Calculated properties

TaRu8 (I4/mmm) was studied in r²SCAN, where its atomic volume equals 14.1 Å³/atom.